Computed values

(V_O + H) near the interface of monolayer MoS$_2$ with an overlying amorphous HfO$_2$ film, 1.1 Å into the amorphous HfO2 from interface 1 by TASK (remark: one site in one model; one charge is only metastable; the passivant doesn't stay bonded at the defect; includes a wider rearrangement of the stack; a broken-symmetry spin state; the same calculation in HSE06 missed its lab check) → E(+1/0) − E$_v$, 1L-MoS$_2$ 2.89 eV